* TiCrN2 in P3m1: RPBE density of states within about 0.4 eV of the Fermi level 0.433 states/eV per atom, spin polarisation near the Fermi level 10.22 %, largest spin moment on one atom 2.335 μB
* Pt2Pd2GeSi3 in Pm, No. 6, +3% uniaxial strain along [001]: DFT-r2SCAN density of states within about 0.4 eV of the Fermi level 0.266 states/eV per atom, energy relative to the unstrained cell 7.206 meV/atom, uniaxial stress, positive in tension 4.883 GPa
* tantalum tungsten selenide TaWSe4 in C2/m, No. 12, +3% uniaxial strain along [001]: optB88-vdW (remark: doubtful) density of states within about 0.4 eV of the Fermi level 0.458 states/eV per atom
* niobium molybdenum selenide NbMo3Se8 in Pmm2, No. 25, +3% uniaxial strain along [001], other dimensions held: PBE+D3(BJ) density of states within about 0.4 eV of the Fermi level 0.271 states/eV per atom, energy relative to the unstrained cell 8.966 meV/atom, uniaxial stress, positive in tension 4.877 GPa
* iron silicide Fe5Si3 in P63/mcm, No. 193: DFT-PBE density of states within about 0.4 eV of the Fermi level 0.834 states/eV per atom, spin polarisation near the Fermi level -39.52 %, largest spin moment on one atom 1.755 μB; vs measured: ordered moment 1.55 μB (D8_8 (Mn5Si3 type), for Fe, 0 K, 6g site)
* hafnium titanium carbide Hf2TiC3 in P2/m, No. 10, -2.4% biaxial strain in the (001) plane: DFT-PBEsol density of states within about 0.4 eV of the Fermi level 0.147 states/eV per atom, mean in-plane stress, positive in tension -14.18 GPa
* manganese sulfide Mn3S4 in Fd-3m, No. 227, +3.6% biaxial strain in the (111) plane, other dimensions held: DFT-PBE density of states within about 0.4 eV of the Fermi level 0.562 states/eV per atom, spin polarisation near the Fermi level 72.10 %, largest spin moment on one atom 3.904 μB
* potassium tungsten oxide KW3O9 in P6mm, No. 183: DFT (LDA) density of states within about 0.4 eV of the Fermi level 0.130 states/eV per atom
* PbGe15 in P3m1: GFN1-xTB (tight binding) density of states within about 0.4 eV of the Fermi level 0.113 states/eV per atom
* yttrium nickel boride YNi4B in P6/mmm, No. 191, +3% uniaxial strain along [11-20], other dimensions held: DFT-r2SCAN density of states within about 0.4 eV of the Fermi level 0.556 states/eV per atom
* tungsten molybdenum rhenium sulfide WMo2ReS8 in P3m1, No. 156, +2.25% biaxial strain in the (0001) plane: DFT-PBE density of states within about 0.4 eV of the Fermi level 0.261 states/eV per atom, spin polarisation near the Fermi level 19.35 %, largest spin moment on one atom 0.427 μB
* Ag5In3Sb4 in Pmm2, +1.6% biaxial strain in the (001) plane: DFT-PBEsol density of states within about 0.4 eV of the Fermi level 0.379 states/eV per atom, energy relative to the unstrained cell 2.336 meV/atom, mean in-plane stress, positive in tension 0.907 GPa
* magnesium mercury telluride MgHgTe10 in C2/m, No. 12, at 2 GPa: PBE+SOC density of states within about 0.4 eV of the Fermi level 0.355 states/eV per atom
* GdRu4Ga8 in I4/mmm: DFT-PBEsol density of states within about 0.4 eV of the Fermi level 0.706 states/eV per atom, spin polarisation near the Fermi level -0.69 %, largest spin moment on one atom 6.783 μB
* rhombohedral Bi in R-3m, No. 166: PBE+D3 (remark: doubtful) density of states within about 0.4 eV of the Fermi level 0.179 states/eV per atom
* TiTaWVC2 in Pm, +2.25% uniaxial strain along [100], other dimensions held: DFT-PBE density of states within about 0.4 eV of the Fermi level 0.500 states/eV per atom, energy relative to the unstrained cell 8.237 meV/atom, uniaxial stress, positive in tension 9.531 GPa